* O vacancy with 2 N in place of 2 O beside it near the interface of amorphous Al2O3 on β-Ga2O3(-201), z = 1.1 Å into amorphous Al$_2$O$_3$, with z = 0 at interface 1: TASK (remark: one site in one model; one charge is only metastable; the glass itself may hold the carrier; involves a charge at which two N have bonded as N2 or its anion; the defect moves or rebonds away from this site; includes a wider rearrangement of the stack; the same calculation in HSE06 missed its lab check) ε(+4/+3) − E$_{VBM}$(β-Ga$_2$O$_3$) 0.00 eV, ε(+4/+2) − E$_{VBM}$(β-Ga$_2$O$_3$) -0.32 eV